Simulation summary

silicon [#227], ordered alloy with Sn substituting for 1 of 8 Si atoms, cell formula Si₇Sn, SG P4̄3m, charge 0, shear plane (111), shear direction [112̄], other σ_ij = 0
functional: r2SCAN
strain along the plane normal under 21% shear: 0.1 %
strain along the plane normal under 24.5% shear: 0.0 %
strain along the plane normal under 28% shear: -0.3 %
strain along the plane normal under 31.5% shear: -0.6 %
strain along the plane normal under 35% shear: -0.9 %

hafnium oxide [#14], baddeleyite form with β = 100° and a < b < c, stretched by the same strain in all directions in the (010) plane, thickness unconstrained
functional: r2SCAN
perpendicular strain ε_⊥ at an in-plane biaxial strain of 0.8%: -0.7 %
perpendicular strain ε_⊥ at an in-plane biaxial strain of 2%: -1.7 %
perpendicular strain ε_⊥ at an in-plane biaxial strain of 3%: -2.5 %
perpendicular strain ε_⊥ at an in-plane biaxial strain of 4%: -3.3 %

GaN [P63mc], ordered alloy with Cd on 1 of 8 Ga sites, wurtzite structure, neutral Ga7CdN8 cell of symmetry P3m1, in shear on (10-10) along [-12-10], other stresses relaxed
functional: r2SCAN
remark: run without spin, though a magnetic state lies lower at the highest stress
strain along the plane normal under 21% shear: 2.2 %
strain along the plane normal under 24.5% shear: 2.9 %
strain along the plane normal under 28% shear: 3.5 %

tungsten [#229], (112)[1̄1̄1] shear superimposed on a constant hydrostatic tensile stress of 2 GPa, other stress components relaxed, stress and strain relative to the hydrostatic state
functional: r2SCAN
strain along the plane normal under 1.4% shear: 0.0 %
strain along the plane normal under 3.5% shear: 0.0 %
strain along the plane normal under 7% shear: 0.2 %
strain along the plane normal under 10.5% shear: 0.5 %
strain along the plane normal under 14% shear: 0.9 %
strain along the plane normal under 17.5% shear: 1.5 %

AlN [P63mc], ordered alloy with Mn on 1 of 8 Al sites, wurtzite structure, neutral Al7MnN8 cell of symmetry P3m1, in shear on (10-10) along [-12-10], other stresses relaxed
functional: r2SCAN
strain along the plane normal under 21% shear: 2.7 %
strain along the plane normal under 21.9% shear: 2.8 %
strain along the plane normal under 22.8% shear: 2.9 %
strain along the plane normal under 24.5% shear: 2.9 %

gallium arsenide [#216], (111)[112̄] shear superimposed on a constant hydrostatic tensile stress of 2 GPa, other stress components relaxed, stress and strain relative to the hydrostatic state
functional: r2SCAN
strain along the plane normal under 42% shear: -1.0 %
strain along the plane normal under 45.5% shear: -1.5 %
strain along the plane normal under 49% shear: -1.9 %
strain along the plane normal under 52.5% shear: -2.2 %

silver [#225], under (110)[11̄0] shear, all other stress components relaxed
functional: r2SCAN
strain along the plane normal under 17.5% shear: -2.8 %
strain along the plane normal under 21% shear: -3.9 %

zirconia [#137], tetragonal structure, in shear on (011) along [100], other stresses relaxed
functional: r2SCAN
strain along the plane normal under 5.2% shear: -0.6 %
strain along the plane normal under 7% shear: -1.3 %

Ge [Fd-3m], in shear on (110) along [1-10], other stresses relaxed
functional: r2SCAN
strain along the plane normal under 1.4% shear: 0.0 %
strain along the plane normal under 3.5% shear: 0.0 %
strain along the plane normal under 7% shear: -0.2 %
strain along the plane normal under 10.5% shear: -0.4 %
strain along the plane normal under 14% shear: -0.8 %
strain along the plane normal under 17.5% shear: -1.3 %

Mo [Im-3m], in shear on (001) along [100], other stresses relaxed
functional: r2SCAN
strain along the plane normal under 1.4% shear: 0.0 %
strain along the plane normal under 3.5% shear: 0.0 %
strain along the plane normal under 7% shear: 0.1 %
strain along the plane normal under 10.5% shear: 0.2 %
strain along the plane normal under 14% shear: 0.3 %
strain along the plane normal under 17.5% shear: 0.7 %

silica [#152], low-quartz structure, stretched by the same strain along both in-plane axes of (112̄0), thickness free to change
functional: r2SCAN
perpendicular strain ε_⊥ at an in-plane biaxial strain of 6.5%: -1.0 %
perpendicular strain ε_⊥ at an in-plane biaxial strain of 7%: -1.5 %
perpendicular strain ε_⊥ at an in-plane biaxial strain of 8%: -2.4 %
perpendicular strain ε_⊥ at an in-plane biaxial strain of 10%: -4.4 %
perpendicular strain ε_⊥ at an in-plane biaxial strain of 12%: -6.4 %
perpendicular strain ε_⊥ at an in-plane biaxial strain of 14%: -8.4 %

aluminum [#225], under (111)[11̄0] shear, all other stress components relaxed
functional: r2SCAN
strain along the plane normal under 1.4% shear: 0.0 %
strain along the plane normal under 3.5% shear: 0.1 %
strain along the plane normal under 7% shear: 0.5 %
strain along the plane normal under 10.5% shear: 1.1 %
strain along the plane normal under 14% shear: 1.9 %